First-principles data

Calculations on NaCl-type ytterbium monosulfide with vdW-DF2 yield a shear modulus of a randomly oriented polycrystal of 43.6 GPa, a polycrystalline Young's modulus E of 103 GPa, a Poisson's ratio (polycrystalline average) of 0.181, an elastic constant C11 of 134 GPa, an elastic constant C12 of 13.6 GPa and an elastic constant C13 of 13.6 GPa.